DFT results

Crystal, Space group, Functional, Result
TiNbFe4, P-3m1, r2SCAN meta-GGA, Fe–Fe nearest-neighbor distance 2.40 Å; nearest-neighbour bond length d(Ti–Fe) 2.79 Å; nearest-neighbour bond length d(Nb–Fe) 2.84 Å
Nb4Co5Bi5, I-4, r2SCAN meta-GGA, slope of Eg versus pressure 7.0 meV/GPa; theoretical volumetric deformation potential of the energy gap -0.95 eV; theoretical derivative of the smallest direct gap with respect to ln V -1.05 eV; inverse volume compressibility 136 GPa
Cr3NiSb4, P-3m1, r2SCAN meta-GGA, Fermi-level DOS including spin-orbit effects 0.25 per eV per atom
L12 LuAl3, -, r2SCAN meta-GGA, plasma frequency ωp 6.31 eV; square root of the mean-square Fermi velocity 10.2 ×10⁵ m/s; resistivity–mean free path product (ρλ) 13.4 ×10⁻¹⁶ Ω m²
BaRh2Si2, P21/c, r2SCAN meta-GGA, average Bader volume of Ba 25.6 Å^3; average Bader volume of Rh 22.6 Å^3; average Bader volume of Si 15.8 Å^3
La2Fe2O5S2, C2/m, r2SCAN meta-GGA, E_hull 166 meV/atom; E_coh 5.62 eV atom⁻¹; mass per unit volume 4.72 g/cm^3
Na2TlSbCl6, R3, r2SCAN+rVV10, E_hull 40 meV/atom; E_coh 3.04 eV atom⁻¹; mass per unit volume 3.49 g/cm^3; DFT+SOC formation energy -1.489 eV atom⁻¹
CaFe2O4-type BaLa2O4, -, GW (G0W0@r2SCAN), theoretical minimum vertical gap between the valence and conduction bands 5.07 eV; quasi-particle pole strength at the valence band top 0.76; QP weight at the CBM 0.83; theoretical band gap in the presence of spin-orbit coupling 4.99 eV; theoretical lowest direct energy gap with spin–orbit effects 5.06 eV
Sr2Ni15Cu2, R-3m, r2SCAN meta-GGA, plasma frequency ωp 3.24 eV; square root of the mean-square Fermi velocity 2.31 ×10⁵ m/s; resistivity–mean free path product (ρλ) 15.4 ×10⁻¹⁶ Ω m²; lowest plasma frequency ωp 3.17 eV; ħω_p (max) 3.28 eV; ρλ product along the best axis 15.3 ×10⁻¹⁶ Ω m²
Mg4Pt2AlSi, P-6m2, r2SCAN meta-GGA, nearest-neighbour bond length d(Pt–Al) 2.49 Å; nearest-neighbour bond length d(Pt–Si) 2.49 Å; Mg–Mg nearest-neighbor distance 2.81 Å; nearest-neighbour bond length d(Mg–Pt) 2.84 Å
MgInSn2, P4/mmm, r2SCAN meta-GGA, theoretical band gap in the presence of spin-orbit coupling 0.00 eV
protactinium(V) chloride, C2/c, r2SCAN+rVV10, "K/G 1.62; longitudinal elastic wave velocity (vl) 2.51 km s⁻¹; transverse sound velocity 1.46 km s⁻¹; average sound speed v_avg 1.62 km s⁻¹; Debye characteristic temperature 155 K; κph,min 0.31 W m-1 K-1"